Q: What does HSE06 give for CaGaSbO5 (C2/c, monoclinic)?
A: The calculated band gap is 4.35 eV.

Q: What does r²SCAN+rVV10 give for K3Np3HfS8 (R-3m, rhombohedral)?
A: The modulus of the hafnium nuclear quadrupole coupling e²Qq/h is 141 MHz and the highest pure quadrupole resonance frequency of hafnium is 30.2 MHz.

Task: estimate the r²SCAN result for samarium formate (R3m, rhombohedral).
Answer: hydrogen electric field gradient (Vzz) 2.39 ×10²¹ V/m², ηQ(H) 0.06, modulus of the hydrogen nuclear quadrupole coupling e²Qq/h 0.165 MHz, highest pure quadrupole resonance frequency of hydrogen 0.126 MHz, carbon electric field gradient (Vzz) 4.50 ×10²¹ V/m² and ηQ(C) 0.63

Q: What does HSE06 give for Rb4IrO4 (C2/m, monoclinic)?
A: The calculated band gap is 2.33 eV.